First-principles data

1. Sr2Cu4AlGe3 in P-4m2, tetragonal, neutral Cu vacancy (site 2 of 3), 30-atom cell: optPBE-vdW average DOS within approximately ±0.4 eV of the Fermi level 0.453 states/eV per atom